First-principles data

r2SCAN run on ScMoAl2 in Immm finished: Vzz(Sc) = 5.55 ×10²¹ V/m², EFG asymmetry parameter η at the Sc site = 0.02, abs(CQ) for Sc = 29.5 MHz, highest Sc NQR frequency = 6.32 MHz, Vzz(Mo) = 2.66 ×10²¹ V/m², EFG asymmetry parameter η at the Mo site = 0.06
r2SCAN run on tetragonal Co5Sc2SiB2 in P4/mbm finished: Vzz(Sc) = -3.05 ×10²¹ V/m², EFG asymmetry parameter η at the Sc site = 0.36, abs(CQ) for Sc = 16.2 MHz, highest Sc NQR frequency = 3.43 MHz, Vzz(Si) = 2.83 ×10²¹ V/m², EFG asymmetry parameter η at the Si site = 0.00
r2SCAN run on Sr3Ag3In in C2/m finished: Vzz(In) = -8.49 ×10²¹ V/m², EFG asymmetry parameter η at the In site = 0.89, abs(CQ) for In = 159 MHz, highest In NQR frequency = 24.6 MHz
r²SCAN+rVV10 run on monoclinic Hg2SeBrCl in C2/m finished: Vzz(Se) = -20.7 ×10²¹ V/m², EFG asymmetry parameter η at the Se site = 0.33, Vzz(Br) = 26.5 ×10²¹ V/m², EFG asymmetry parameter η at the Br site = 0.31, abs(CQ) for Br = 197 MHz, highest Br NQR frequency = 100 MHz
r2SCAN run on La2Fe3B5 in C2 finished: Vzz(La) = -20.4 ×10²¹ V/m², EFG asymmetry parameter η at the La site = 0.34, abs(CQ) for La = 102 MHz, highest La NQR frequency = 21.5 MHz
r2SCAN run on V5B2S in I4/mcm finished: Vzz(B) = 0.38 ×10²¹ V/m², EFG asymmetry parameter η at the B site = 0.40, abs(CQ) for B = 0.369 MHz, highest B NQR frequency = 0.189 MHz, Vzz(S) = 3.31 ×10²¹ V/m², EFG asymmetry parameter η at the S site = 0.00
r2SCAN run on orthorhombic AlVTa in Imma finished: Vzz(Ta) = -6.82 ×10²¹ V/m², EFG asymmetry parameter η at the Ta site = 0.00, abs(CQ) for Ta = 523 MHz, highest Ta NQR frequency = 112 MHz, Vzz(V) = 1.61 ×10²¹ V/m², EFG asymmetry parameter η at the V site = 0.29
r²SCAN+rVV10 run on orthorhombic C10H6F3N in P212121 finished: Vzz(N) = -9.77 ×10²¹ V/m², EFG asymmetry parameter η at the N site = 0.33, abs(CQ) for N = 4.83 MHz, highest N NQR frequency = 4.02 MHz
r2SCAN run on orthorhombic RhNiCoNb in Pmmm finished: Vzz(Nb) = 0.78 ×10²¹ V/m², EFG asymmetry parameter η at the Nb site = 0.48, abs(CQ) for Nb = 6.03 MHz, highest Nb NQR frequency = 0.985 MHz, Vzz(Co) = 3.34 ×10²¹ V/m², EFG asymmetry parameter η at the Co site = 0.52
r2SCAN run on tetragonal In2MgSr in P4/mmm finished: Vzz(Sr) = -3.82 ×10²¹ V/m², EFG asymmetry parameter η at the Sr site = 0.00, abs(CQ) for Sr = 28.2 MHz, highest Sr NQR frequency = 4.70 MHz, Vzz(Mg) = -0.21 ×10²¹ V/m², EFG asymmetry parameter η at the Mg site = 0.00
r2SCAN run on monoclinic KAcN4H8 in C2/c finished: Vzz(K) = 1.36 ×10²¹ V/m², EFG asymmetry parameter η at the K site = 0.58, abs(CQ) for K = 1.99 MHz, highest K NQR frequency = 1.05 MHz, Vzz(Ac) = 10.2 ×10²¹ V/m², EFG asymmetry parameter η at the Ac site = 0.69
r2SCAN run on orthorhombic MnCuAsS4 in Imma finished: Vzz(Cu) = 0.44 ×10²¹ V/m², EFG asymmetry parameter η at the Cu site = 0.22, abs(CQ) for Cu = 2.36 MHz, highest Cu NQR frequency = 1.19 MHz, Vzz(Mn) = -0.38 ×10²¹ V/m², EFG asymmetry parameter η at the Mn site = 0.33